DFT results

Q: What does r2SCAN give for Sn substituting for Nb in TiNbRu4Al2 (R-3m) (1 in 4)?
A: The substitution energy is 1.20 eV.

Task: estimate the PET-OMat-S (machine-learned potential) result for Ni-site Pt in cubic Laves phase Ni$_{2}$La (1/16 substitution).
Answer: substitution energy -1.29 eV

Q: What does r2SCAN give for Si-site Ga (site 1 of 2) in tetragonal LuSi$_{2}$NbO$_{8}$ (I$\bar{4}$m2) (1/6 substitution) (remark: doubtful: it includes the strain energy of another functional's geometry)?
A: The substitution energy is 6.32 eV.

Q: What does PBE give for As substituting for Si (site 1 of 3) in GeSi5 (I-4m2) (1 in 25) (remark: doubtful: it includes the strain energy of another functional's geometry)?
A: The substitution energy is 0.55 eV.